Simulation summary

crystal & system & theory & remark & result \\
\hline
low-density amorphous InGaZnO$_4$ (5.24 g/cm³) & Ga atom (bonded to 4 O at 1.82 to 1.87 Å) (the 2nd highest in coupling of 3 such), non-defective cell, melt-quench realization 4 & LAK on r2SCAN geometries & such values missed their lab check; a learned potential made the glass & ⁷¹Ga quadrupole coupling constant (C_Q) 14.0 MHz \\
Ga$_2$O$_3$ in the amorphous state & Ga atom (with a share of the trapped electrons; neighbours O at 1.86, 1.94, 1.94 and 2.12 Å; nearest metal Ga at 2.54 Å; 1.7 Å from the defect) at an O vacancy (charge 0; the missing O was bonded to 3 Ga; nearest metals Ga at 1.5 Å, Ga at 1.7 Å, Ga at 2.0 Å, Ga at 2.8 Å and Ga at 3.1 Å) & HSE06 on r2SCAN geometries & such values missed their lab check; a learned potential made the glass & ⁷¹Ga quadrupole coupling constant (C_Q) -15.6 MHz; EFG asymmetry parameter η 0.58 \\